Computed values

Calculations on gallium arsenate (GaAsO₄) in Cmmm (temperature: 300) with r²SCAN yield a lattice thermal conductivity along the most conductive direction at 300 K (BTE, r2SCAN) of 41.05 W m⁻¹ K⁻¹, an isotope-pure κ_ph at T = 300 K, averaged over directions (BTE, r2SCAN) of 30.65 W m⁻¹ K⁻¹, a relative weight of four-phonon processes in the scattering of heat-conducting phonons at 300 K (r2SCAN Boltzmann transport) of 8.7 %, a phonon MFP at 50% of cumulative κ_L at 300 K from the Boltzmann transport equation with r2SCAN of 49.9 nm, a κ_lat along the a axis at 300 K from the phonon Boltzmann equation in r2SCAN of 13.09 W m⁻¹ K⁻¹ and a component of the lattice thermal conductivity tensor along b at 300 K (DFT-r2SCAN, BTE) of 36.89 W m⁻¹ K⁻¹.
With r2SCAN+rVV10, we obtain for RhIrSe₃ in Pca2₁ a ΔE_f of -0.43 eV/atom.
Calculations on a (101̄4) slab of TbScSe₂ in R3̄m with r²SCAN yield a vacuum work function of 2.79 eV.
Calculations on BaDyAgTe3 in Cmcm (temperature: 300) with Boltzmann equation in PET-OMat, on a structure that the potential relaxed and DFT didn't yield a κ_C/(κ_P + κ_C) at 300 K (phonon BTE, ML potential) of 13.00 %, a Γ_4ph/Γ_total of heat-carrying modes (300 K, BTE, ML potential) of 15.0 %, a phonon mean free path at 50% cumulative lattice thermal conductivity at 300 K (BTE, machine-learning potential) of 11.2 nm, a κ_ph(300 K) along a from Boltzmann transport with a machine-learned force field of 1.21 W m⁻¹ K⁻¹, a lattice contribution to the thermal conductivity along b at 300 K (Boltzmann transport, ML interatomic potential) of 0.56 W m⁻¹ K⁻¹ and a lattice thermal conductivity κ_L in the c direction at 300 K from the phonon BTE with a machine learning interatomic potential of 0.75 W m⁻¹ K⁻¹.
With HSE, we obtain for Ba₂Pd₃O₈ in R3̄m a computed minimum direct energy gap of 2.04 eV and a computed electronic band gap E_g with SOC included of 1.92 eV.
With r2SCAN+rVV10, we obtain for In3AlN4 in Cm a max. AOFM for longitudinal acoustic waves of 13.26 10⁻¹⁵ s³/kg, a highest value of the Brillouin figure n⁷p²/(ρv) of 1373 10⁻⁹ m² s/kg, a dn_avg/dP of -9.82 10⁻³ per GPa and a maximum stress-optic constant C of 5.53 per TPa.
With r²SCAN, we obtain for SrErAl₃SiO₃N₄ in P6₃mc a shear elastic modulus of 92 GPa and a Young's modulus E of 234 GPa.
With perturbation theory (r2SCAN), we obtain for bismuth dioxide (BiO₂) in C2/c a high-frequency dielectric constant ε_∞ used in the AMSET calculation of 6.3.